Task: estimate the DFT-PBE result for Hf3TiN4 (R-3m).
Answer: N(E) within ~0.2 eV of EF 0.311 states/eV per atom